Simulation summary

Q: What does r2SCAN+rVV10 give for the reaction AsH3(g) + Cl* → AsH2* + HCl(g) (exchange with a surface group; the molecule's H atom bonds to the surface group's Cl atom, and the rest of the molecule stays on the surface) at a surface Al atom on otherwise bare AlSb(110) (neighbouring Sb atom carrying H, lateral cell area 1.61 nm²) (remark: not checked against measurements; a lower path may exist; no saddle was found; the barrier may be largely the molecule's release from another site)?
A: The activation energy with respect to the adsorbed reactant is 2.20 eV.